{"formula": "K2CuVSe4", "sg": "Fddd", "case": "(100) surface, 6.9 Å film", "xc": "HISS", "remark": "doubtful: the run may have ended in a false, metastable or unconverged electronic or spin state", "ionization potential (IP) [eV]": 4.90}
{"formula": "InSiO3", "sg": "P-31m", "case": "(11-20) surface, 9.5 Å film", "xc": "DFT (PBEsol)", "ionization potential (IP) [eV]": 7.20}
{"formula": "Sn5STe4 (11-20) surface", "sg": "R-3m", "case": "8.8 Å film", "xc": "r2SCAN meta-GGA", "ionization potential (IP) [eV]": 4.61}
{"formula": "Na2AuCoO4 (010) surface", "sg": "Amm2", "case": "5.4 Å film", "xc": "HISS", "remark": "not the ground state", "ionization potential (IP) [eV]": 6.07}
{"formula": "KLi2F3 (100) surface", "sg": "I4/mmm", "case": "9.4 Å film", "xc": "r2SCAN+D3(BJ)", "ionization potential (IP) [eV]": 7.53}
{"formula": "Eu2CN2Cl2 (100) surface", "sg": "C2/m", "case": "4.7 Å film", "xc": "r2SCAN meta-GGA", "ionization potential (IP) [eV]": 2.63}
{"formula": "InSbO3", "sg": "R3m", "case": "(11-20) surface, 5.9 Å film", "xc": "DFT-LDA", "remark": "doubtful: the cells may differ in a second way, such as a distortion that only some of them made, so their differences needn't come from the stated change", "ionization potential (IP) [eV]": 6.87}
{"formula": "Hf2N2Se (11-20) surface", "sg": "P6_3/mmc", "case": "7.2 Å film", "xc": "HISS", "ionization potential (IP) [eV]": 6.93}
{"formula": "β1-potassium hexafluorouranate(IV)", "case": "(10-10)-oriented surface, 22.7 Å film", "xc": "r2SCAN meta-GGA", "ionization potential (IP) [eV]": 3.80}
{"formula": "Cd3Zn3S4Se2", "sg": "C2", "case": "(100) surface, 12.1 Å film", "xc": "r2SCAN meta-GGA", "ionization potential (IP) [eV]": 6.17}
{"formula": "AlCl3", "case": "Sn substituting for Al in a sheet, 1 in 8", "xc": "r2SCAN+rVV10", "ionization potential (IP) [eV]": 5.84}
{"formula": "CASN (100) surface", "sg": "P2_1", "case": "4.9 Å film", "xc": "DFT-LDA", "ionization potential (IP) [eV]": 3.60}
{"formula": "HNiOCl (11-20) surface", "sg": "P6_3mc", "case": "6.6 Å film", "xc": "HISS", "ionization potential (IP) [eV]": 8.46}
{"formula": "Cs3AuGe4 (001) surface", "sg": "Pmmn", "case": "12.2 Å film", "xc": "r2SCAN meta-GGA", "ionization potential (IP) [eV]": 2.93}
{"formula": "lead monoxide (010) surface", "sg": "P2_12_12_1", "case": "8.2 Å film", "xc": "r2SCAN+rVV10", "ionization potential (IP) [eV]": 4.64}
{"formula": "CoPTe (100) surface", "sg": "Pca2_1", "case": "11.6 Å film", "xc": "mBEEF", "ionization potential (IP) [eV]": 5.12}
{"formula": "PbSnS2", "sg": "Pmmn", "case": "(100) surface, 4.1 Å film", "xc": "TASK", "ionization potential (IP) [eV]": 4.94}
{"formula": "Pb2CdSnTe4", "sg": "R3m", "case": "(11-20) surface, 11.2 Å film", "xc": "vdW-DF-cx", "ionization potential (IP) [eV]": 4.84}
{"formula": "RbNaTlBi", "case": "(11-20) film, about 11 Å thick (on the ordered crystal's own axes), with In for the outermost Na", "xc": "HSE12s", "ionization potential (IP) [eV]": 3.62}
{"formula": "Bi3PS3", "sg": "P21/m", "case": "(010) surface, 4.1 Å film", "xc": "HSE06 hybrid DFT", "ionization potential (IP) [eV]": 5.56}
{"formula": "InGa4P5 (100) surface", "sg": "I-4m2", "case": "7.8 Å film", "xc": "r2SCAN meta-GGA", "ionization potential (IP) [eV]": 5.46}
{"formula": "TlHCl2", "sg": "P21/m", "case": "sheet, 2 layers", "xc": "DFT (PBEsol)", "ionization potential (IP) [eV]": 6.81}
{"formula": "Ca2MgO3 (001) surface", "sg": "Immm", "case": "9.8 Å film", "xc": "DFT (PBEsol)", "ionization potential (IP) [eV]": 3.42}
{"formula": "TlCuZrSe3 (110) surface", "sg": "Cmcm", "case": "3.7 Å film", "xc": "DFT (PBEsol)", "ionization potential (IP) [eV]": 4.55}